Computed values

Calculations on CoPt2Cu3 (space group Pmmm) with LDA (VWN) yield a magnetic moment of 0.39 μB per atom. With r2SCAN+rVV10, we obtain for MnIrPt6 (space group I4/mmm) a magnetic moment of 0.00 μB per atom. With rMS-RPBEl, we obtain for Ru4Ir3RhCo2 (space group C2) a magnetic moment of 0.19 μB per atom. With DFT (r2SCAN), we obtain for FeCoPt5 (space group R3m) a magnetic moment of 0.99 μB per atom. With hybrid DFT (HSE06), we obtain for CoNi (space group P4/nmm) a magnetic moment of 1.35 μB per atom. In experiments on CoNi (Fm-3m), the saturation moment per atom is 1.2 μB (extrapolated to 0 K and infinite field, magnetic induction). Calculations on Mn2Hf2CSi2 (space group I4/mmm) (spin-polarized, FM) with HISS yield a magnetic moment of 0.51 μB per atom. Calculations on Ba2CaRuSe6 (space group I4/m) (+2.4% biaxial strain in (001), no Poisson relaxation) with SOGGA yield a magnetic moment of 0.11 μB per atom. Calculations on CuS2O7 (space group P-1) (P = 3 GPa) with B3PW91 yield a magnetic moment of 0.10 μB per atom. With DFT (LDA), we obtain for O (space group P42/mnm) (P = 4 GPa) a magnetic moment of 0.94 μB per atom. With BLYP, we obtain for Nb2VN3 (space group I4/mmm) a magnetic moment of 0.14 μB per atom. With hybrid DFT (HSE06), we obtain for VPt2Se5Te (space group P3m1) a magnetic moment of 0.17 μB per atom. Calculations on CrGa (space group Fd-3m) with DFT (r2SCAN) yield a magnetic moment of 0.00 μB per atom. Calculations on MnRhNiGa (space group Pmmm) with AM05 yield a magnetic moment of 1.10 μB per atom. With mBEEF, we obtain for TaMnGe (space group P-62m) a magnetic moment of 0.92 μB per atom. With TPSS, we obtain for MnPdPtNi (space group Pmmm) a magnetic moment of 1.23 μB per atom. With DFT (r2SCAN), we obtain for D03 Fe3Al (+0.75% uniaxial deformation along [110]) (remark: doubtful: the cells may differ in a second way, such as a distortion that only some of them made, so their differences needn't come from the stated change) a magnetic moment of 1.84 μB per atom. Experimentally, unstrained Fe3Al (Fm-3m) has a saturation moment per atom of 1.3 μB. With DFT (r2SCAN), we obtain for Co5Ge3 (space group Cmmm) (under biaxial strain of +1.2% in the (010) plane) a magnetic moment of 0.25 μB per atom. With HSEsol, we obtain for CrMoB4 (space group P6/mmm) a magnetic moment of 0.38 μB per atom. Calculations on Mg2GdAg (space group I4/mmm) with LDA (VWN) yield a magnetic moment of 0.00 μB per atom. Calculations on VZrS2Se2 (space group C2/m) with DFT (LDA) yield a magnetic moment of 0.17 μB per atom. With DFT (PBEsol), we obtain for MnFe5GeGa (space group Amm2) (+0.5% uniaxial strain along [010]) a magnetic moment of 1.42 μB per atom. Calculations on Ti2Si2O7 (space group C2/m) (+1.5% uniaxial deformation along [010]) with MS-B86bl yield a magnetic moment of 0.18 μB per atom. Calculations on TmMn2Ge2 (space group I4/mmm) with DFT (PBEsol) yield a magnetic moment of 1.08 μB per atom. With optB88-vdW, we obtain for MnB2GeO6 (space group R-3) (spins ferromagnetic) a magnetic moment of 0.50 μB per atom.